Calculated properties

compound & system & functional & remark & result \\
\hline
polar Pca2₁ HfO2 with cation-site fractions of 6.25% Sc and 3.12% W & unstressed, one Hf29Sc2WO64 SQS, +P to −P along the lowest unconstrained path located, 32 f.u. switched & r2SCAN+rVV10 & - & cell volume per cation at the saddle point 32.74 Å³; calculated electronic band gap (at the transition state) 3.08 eV \\
t-phase ZrO2 (space group P42/nmc) with 12.5 cation% La and 6.25 cation% Mo & σ = 0, single SQS configuration, Zr26La4Mo2O64 & r2SCAN+rVV10 & the tetragonal cell is distorted, and is tetragonal only on average & V/N_cation 35.31 Å³ \\